Simulation summary

Compound & Symmetry & System & Method & Result & expt. \\
\hline
colquiriite-type LiSrGaF6 & - & - & HSE06 hybrid DFT & calculated min. direct gap 9.07 eV & - \\
orthorhombic TlCa2SbTe4 & Cmmm, no. 65 & - & HSE06 hybrid DFT & calculated bandgap 0.7 eV & - \\
tetragonal SrCdBi2 & I4/mmm, no. 139 & - & DFT (PBE) & total magnetic moment per atom 0.0 Bohr magnetons per atom & - \\
rhombohedral Y2GeCl2 & R-3m, no. 166 & temperature: 600, bands: hse06, doping: 20 & Boltzmann transport at a constant relaxation time (r²SCAN's bands fitted to HSE06's, with spin-orbit coupling) & p-type Seebeck coefficient S (CRTA, p = 10²⁰ cm⁻³, T = 600 K) 252 μV K⁻¹; hole m*_cond at p = 10²⁰ cm⁻³ and 600 K 1.18 m0; complexity factor (p-type, 10²⁰ carriers/cm³, 600 K) 1.6; peak thermoelectric power factor (PF) for holes at 600 K with a constant relaxation time of 10 fs 23.0 μW/(cm K²); peak thermoelectric power factor (PF) for holes along the most favourable axis at 600 K with a constant relaxation time of 10 fs 34.6 μW/(cm K²); best-to-worst-axis S²σ ratio at 600 K, at the hole concentration that maximizes the best-axis S²σ 673.1 & - \\
tetragonal AgAlCl4 & I-4, no. 82 & - & r²SCAN+rVV10 & volume 27 Å³/atom & - \\
fluorite-type NbH2 & Fm-3m & - & r2SCAN meta-GGA & ΔEf -0.3 eV per atom & - \\
rhombohedral Na5Si(PO4)3 & R3c, no. 161 & - & DFT (PBEsol) & calculated min. direct gap 3.85 eV & - \\
double perovskite Ca2LuSbO6 & - & - & r2SCAN meta-GGA & ion-clamped dielectric constant 3.76; minimum optical phonon frequency at q = 0 93 1/cm; highest zone-centre phonon wavenumber with the longitudinal-optical (LO) correction 732 1/cm & - \\
rhombohedral AgNO3 & R3m, no. 160 & - & r²SCAN+rVV10 & total magnetic moment per atom 0.0 Bohr magnetons per atom & - \\
Bi2HgSe2Cl4 & C2/m & - & DFT (PBEsol) & total magnetic moment per atom 0.0 Bohr magnetons per atom & - \\
cubic KNa2Sb & Fm-3m, no. 225 & - & HSE06 hybrid DFT & calculated bandgap 1.4 eV & band gap = 1.0 eV (cubic, AlCu2Mn type, p-type) \\
orthorhombic Cs2SiAs2 & Ibam, no. 72 & - & r²SCAN+rVV10 & theoretical density 4.22 g/cm3; decomposition energy ΔEd (compound minus competing phases) -95 meV/atom; cohesive energy Ec 3.12 eV per atom & - \\